When rhenium incorporated on the zinc sublattice in ZnInGaO₄ in No. 160 is calculated with DD-RSH-CAM, the zero-phonon line (ZPL) for electron capture at q = +4 is 2.78 eV, the relaxation energy for electron capture in charge state +4 is 1.01 eV, the average phonon energy ⟨ħω⟩ for electron trapping at a defect of charge +4 is 90 meV, the classical ΔEb for nonradiative electron capture at charge +4 is 0.77 eV, the emission peak energy for radiative electron capture in charge state +4 is 1.77 eV and the emission linewidth at 300 K for electron capture by the +4 charge state is 0.73 eV. When sulfur incorporated on the oxygen sublattice in rutile SnO₂ in No. 136 is calculated with r2SCAN with HSE06 band edges (remark: an unsure finite-size correction), the zero-phonon line (ZPL) for electron capture at q = +6 is 1.57 eV, the relaxation energy for electron capture in charge state +6 is 1.52 eV, the average phonon energy ⟨ħω⟩ for electron trapping at a defect of charge +6 is 10 meV, the lower-bound estimate of the Huang–Rhys parameter S for electron trapping in charge state +6 is 155.2 and the classical ΔEb for nonradiative electron capture at charge +6 is 0.00 eV. We ran r2SCAN with HSE06 band edges on the boron interstitial in corundum (Al₂O₃) (remark: a lower state may be missing) and found that its ZPL for capture of a valence-band hole (initial charge state +1) is 4.76 eV, its structural relaxation energy after a defect of charge +1 captures a hole is 1.75 eV, its mean phonon energy Eph for capture of a hole by the +1 charge state is 112 meV, its classical nonradiative hole-trapping barrier (defect charge +1 before capture) is 1.30 eV and its photoluminescence linewidth at 300 K for recombination of a valence-band hole with the defect in charge state +1 is 1.05 eV. When H on N's site in BN in F-43m is calculated with HSE06, the ZPL for capture of a valence-band hole (initial charge state +1) is 3.13 eV, the structural relaxation energy after a defect of charge +1 captures a hole is 0.96 eV, the mean phonon energy Eph for capture of a hole by the +1 charge state is 169 meV, the lower-bound estimate of the Huang–Rhys parameter S for hole trapping in charge state +1 is 5.7, the classical nonradiative hole-trapping barrier (defect charge +1 before capture) is 1.21 eV and the peak emission energy Eem for hole capture at charge +1 (if radiative) is 2.16 eV.